r2SCAN run on Ta-Nb-Ru compound Ta2Nb3Ru2 (C2/m) finished: field gradient Vzz (Ta) = 6.95 ×10²¹ V/m², field gradient's asymmetry (Ta) = 0.29, quadrupole coupling size (Ta) = 533 MHz, highest NQR line (Ta) = 113 MHz, field gradient Vzz (Ru) = 4.56 ×10²¹ V/m², field gradient's asymmetry (Ru) = 0.54
r2SCAN run on Nb-W-Mo compound NbW2Mo (Immm) finished: field gradient Vzz (Mo) = 3.68 ×10²¹ V/m², field gradient's asymmetry (Mo) = 0.52, quadrupole coupling size (Mo) = 1.96 MHz, highest NQR line (Mo) = 0.560 MHz
r2SCAN run on NbGe (P213) finished: field gradient Vzz (Nb) = 1.72 ×10²¹ V/m², field gradient's asymmetry (Nb) = 0.00, quadrupole coupling size (Nb) = 13.3 MHz, highest NQR line (Nb) = 2.22 MHz, field gradient Vzz (Ge) = -7.67 ×10²¹ V/m², field gradient's asymmetry (Ge) = 0.00
r2SCAN run on EuFeOSe (P4/nmm) finished: field gradient Vzz (Fe) = 0.68 ×10²¹ V/m², field gradient's asymmetry (Fe) = 0.00, field gradient Vzz (O) = 0.59 ×10²¹ V/m², field gradient's asymmetry (O) = 0.00, quadrupole coupling size (O) = 0.364 MHz, highest NQR line (O) = 0.109 MHz
r2SCAN+rVV10 run on Ga2HgPo4 (I-4) finished: field gradient Vzz (Po) = -41.6 ×10²¹ V/m², field gradient's asymmetry (Po) = 0.61
r2SCAN run on Pd-Ag-Al compound PdAgAl2 (P4/mmm) finished: field gradient Vzz (Pd) = 1.22 ×10²¹ V/m², field gradient's asymmetry (Pd) = 0.00, quadrupole coupling size (Pd) = 19.5 MHz, highest NQR line (Pd) = 5.86 MHz, field gradient Vzz (Ag) = -0.72 ×10²¹ V/m², field gradient's asymmetry (Ag) = 0.00
r2SCAN run on Y-Ag-Au compound Y5AgAu2 (I4/mcm) finished: field gradient Vzz (Ag) = 5.09 ×10²¹ V/m², field gradient's asymmetry (Ag) = 0.00
r2SCAN run on Fr2K(CO3)2 (C2/m) finished: field gradient Vzz (C) = 2.98 ×10²¹ V/m², field gradient's asymmetry (C) = 0.00